Formula & Method & Remark & Optical dielectric constant & Zero-frequency dielectric constant \\
\hline
amorphous Hf58Al42 oxide & r2SCAN+rVV10 & a learned potential made the glass & 3.86 & 17.0 \\